{"formula": "boron arsenide", "sg": "F-43m", "case": "interstitial O diffusion, zinc-blende, neutral", "xc": "HSE06 hybrid DFT", "migration energy (Em) for three-dimensional transport [eV]": 2.33}
{"formula": "hafnium oxide", "case": "interstitial Ag diffusion, polar orthorhombic, neutral, unpaired electrons: 1", "xc": "RPA+ on r2SCAN's orbitals", "remark": "The program warned of lost_moment; this method missed its lab check", "migration energy Em parallel to [0 0 1] [eV]": 1.29}
{"formula": "ZnTe", "sg": "F-43m", "case": "Fe migration by the interstitial mechanism, zinc-blende, charge +1, unpaired electrons: 3", "xc": "r2SCAN meta-GGA", "remark": "The search reached its limit of time before it had tried every likely hop, so a lower path is likelier than usual", "migration energy (Em) for three-dimensional transport [eV]": 0.29}
{"formula": "silica", "case": "diffusion of O-site S via O vacancies, α-quartz, neutral", "xc": "HSE06 hybrid DFT", "remark": "At the highest saddle the closed shell isn't the lowest electronic state; this method missed its lab check", "migration energy Em parallel to [0 0 1] [eV]": 5.33}
{"formula": "magnesium oxide", "case": "diffusion of O-site F via O vacancies, rock-salt, +1 charge state", "xc": "HSE06 hybrid DFT", "remark": "At the highest saddle the closed shell isn't the lowest electronic state; this method missed its lab check", "migration energy barrier for 3D percolation [eV]": 4.34}
{"formula": "GaAs", "sg": "F-43m", "case": "Zn migration by the interstitial mechanism, zinc-blende, charge 0", "xc": "r2SCAN meta-GGA", "migration energy (Em) for three-dimensional transport [eV]": 1.27}
{"formula": "calcium fluoride", "case": "interstitial Cu diffusion, fluorite-type, +2 charge state, unpaired electrons: 1", "xc": "RPA+ on r2SCAN's orbitals", "remark": "this method missed its lab check", "migration energy barrier for 3D percolation [eV]": 2.18}
{"formula": "disilicon dinitride oxide", "case": "interstitial Co diffusion, orthorhombic, neutral, unpaired electrons: 1", "xc": "HSE06 hybrid DFT", "remark": "this method missed its lab check", "migration energy Em parallel to [0 0 1] [eV]": 0.52}
{"formula": "BN", "case": "Pd migration by the interstitial mechanism, zinc-blende, charge 0", "xc": "RPA+ on HSE06's orbitals", "remark": "HSE06's own value at that k-point differs by 0.30 eV from that with the cell's usual sampling, so the defect's levels disperse or its state differs; this method missed its lab check", "migration energy barrier for 3D percolation [eV]": 2.25}
{"formula": "tin dioxide", "sg": "P42/mnm", "case": "interstitial vanadium diffusion, rutile, +4 charge state, unpaired electrons: 1", "xc": "r2SCAN meta-GGA", "E_mig along [0 0 1] [eV]": 0.66, "upper-bound migration barrier for 3D percolation [eV]": 1.34}
{"formula": "ordered Si0.5Ge0.5", "sg": "F-43m", "case": "interstitial W diffusion, ordered zinc-blende, neutral", "xc": "HSE06 hybrid DFT", "remark": "At the highest saddle the closed shell isn't the lowest electronic state; If the spin changes on the way, to 2 unpaired electrons, the barrier in r2SCAN could be as low as 2.16 eV; If the spin changes on the way, to 2 unpaired electrons, the barrier in HSE06 could be as low as 2.18 eV; If the spin changes on the way, to 4 unpaired electrons, the barrier in r2SCAN in the smaller cell could be as low as 2.20 eV", "migration energy (Em) for three-dimensional transport [eV]": 2.62}
{"formula": "BaLa3Se4", "sg": "P63/mmc", "case": "Ba diffusion via vacancies, path: the easiest", "xc": "r2SCAN+rVV10 on a learned potential's paths", "migration energy barrier [eV]": 1.14}